First-principles data

terbium titanium vanadium nitride TbTiVN4 in P21/c, No. 14; r2SCAN; formation energy per atom -1.46 eV per atom
Ti5Te6 in P-3m1; r2SCAN+rVV10; formation energy per atom -0.84 eV per atom
YReNSeF2 in C2/m; r2SCAN+rVV10; formation energy per atom -2.33 eV per atom
Mo-Pd-Ag compound MoPdAg2 in C2/m, No. 12; r2SCAN; formation energy per atom -0.01 eV per atom